Calculated properties

crystal	symmetry	system	experiment	theory	remark	result
(10-10) U2Ni3Al surface	P6_3/mmc	8.9-Å-thick slab	-	r²SCAN	-	net magnetic moment 0.76 μB per atom
Fe4Pt3Pd	P4/mmm	neutral H interstitial, 32-atom cell	-	r²SCAN	-	density of states within about 0.4 eV of the Fermi level 0.588 states/eV per atom; spin polarisation near the Fermi level -55.78 %; net spin moment of the cell 56.56 μB; largest spin moment on one atom 3.281 μB
NiAs-type SnCu	-	In-for-Sn substitution, 12.5% In doping	-	BEEF-vdW	-	density of states within about 0.4 eV of the Fermi level 0.380 states/eV per atom
Ba4As2Se	Fd-3m	-	-	PBEsol+D3(BJ)	-	hole mass (harmonic mean over directions) 1.349 m_e
zircon-type ZrSiO4	-	-	shear modulus 109 GPa (zircon, single crystal, 298 K, isotropic average, nonmetamict), Young's modulus 195 GPa (zircon, ceramic, 298 K, monolithic, average of four samples, flexure load-deflection), C11 424.4 GPa (zircon), C12 69.7 GPa (zircon, single crystal, 298 K, nonmetamict), C13 149.5 GPa (zircon, single crystal, set iii of three), C33 489.6 GPa (zircon)	HSE06	-	shear modulus (Hill average) 107.9 GPa; Young's modulus (Hill average) 279.7 GPa; elastic constant C11 420.2 GPa; elastic constant C12 66.32 GPa; elastic constant C13 155.9 GPa; elastic constant C33 492.2 GPa
BaRh2GaAs	I4mm	-	-	SevenNet-0 (machine-learned potential)	-	lowest optical phonon at the zone centre (negative if imaginary) 61.46 cm⁻¹
Rb2PdBrCl2I	Amm2	-	-	HSE06	-	bulk modulus 10 GPa
BaPdCu5P2	P4/mmm	-	-	WC	-	density of states within about 0.4 eV of the Fermi level 0.347 states/eV per atom
SiSe2	P-4m2	nanosheet, thickness of 3 layers	-	HSE06+D3	-	ionization potential 5.44 eV
Nb12Al3Sn	Pmmm	neutral Nb vacancy (site 2 of 5), 32-site supercell	-	HSE06	-	density of states within about 0.4 eV of the Fermi level 0.851 states/eV per atom
Ag4Zn2Al	Cmmm	Si-for-Al substitution, substituted fraction x = 1/4	-	SOGGA11	doubtful: it includes the strain energy of another functional's geometry	substitution energy 0.77 eV
LaB2C6	P6/mmm	-	-	MACE-MPA-0 (machine-learned potential)	-	elastic constant C11 391.4 GPa; elastic constant C12 104.6 GPa; elastic constant C13 34.39 GPa; elastic constant C33 158.1 GPa; elastic constant C44 -3.90 GPa; highest zone-centre vibration of the computed cell 990.0 cm⁻¹